Computed values

We ran a mean-field microkinetic model on rev-vdW-DF2 (worse than guessing on published processes) on thermal atomic layer deposition of W on W(110) from WCl6 and Si2H6, with WCl6 dosed first (doses: 10 Pa for 2 s then 100 Pa for 10 s, with 5 s purges) (remark: this model missed its lab check; some by-products' volatility is assumed; by-products leave only because the model's crowding weakens their binding; self-limited growth) and found that its net W growth per cycle (300 °C) is 0.57 atoms/nm² and its net W growth per cycle (400 °C) is 3.6 atoms/nm².